First-principles data

According to DFT (r2SCAN), monoclinic InSbS (space group P21/m) has an electron effective mass of 0.17 m_e.
At the PET-MAD-S 1.6 (machine-learned potential) level, trigonal RaCd2Sb2 (space group P-3m1) shows an elastic constant C44 of 9.70 GPa, a Poisson's ratio (Hill average) of 0.316, a longitudinal speed of sound in a polycrystal of 3.044 km/s, a transverse speed of sound in a polycrystal of 1.580 km/s and an elastic Debye temperature of 162.2 K.
According to PET-OMat-S (machine-learned potential), trigonal Cs2PuCl6 (space group P-3m1) (biaxially strained by +2.4% in the (11-20) plane, cell otherwise fixed) has an energy relative to the unstrained cell of 2.285 meV/atom and a mean in-plane stress, positive in tension of 0.397 GPa.
At the DFT-PBEsol level, rhombohedral InGa4P4Sb (space group R3m) (remark: without LO-TO splitting) shows a highest zone-center phonon of 366 cm-1.
At the DFT (LDA) level, orthorhombic GaAl3N3Sb (space group Amm2) shows a density of states within about 0.2 eV of the Fermi level of 0.145 states/eV per atom.
According to HSE03, hexagonal BaGeAs (space group P-6m2) has a computed band gap of 0.00 eV.
According to BLYP, cubic TiAsH (space group F-43m) has a lowest optical phonon at the zone centre (negative if imaginary) of -437.4 cm⁻¹.
At the hybrid DFT (HSE06) level, rhombohedral Sr2NiCu (space group R3m) shows a density of states within about 0.2 eV of the Fermi level of 0.671 states/eV per atom.
At the hybrid DFT (HSE06) level, rhombohedral YNb3Al8 (space group R3m) shows a formation energy of -0.37 eV/atom.
At the DFT-PBEsol level, InAl2Ga3N6 (space group P1) shows a formation energy of -0.77 eV/atom.
According to DFT (r2SCAN), PbSn2Se3 (space group P-3m1) has a bulk modulus of 52 GPa.
According to DFT (r2SCAN), monoclinic Sr2HgO2Cl2 (space group C2/m) ((001) biaxial strain, ε = +0.5%) has a lattice constant b of 3.993 Å, a lattice constant c of 7.623 Å, a density of 5.113 g/cm³ and a mean distance to the nearest neighbour of 2.436 Å.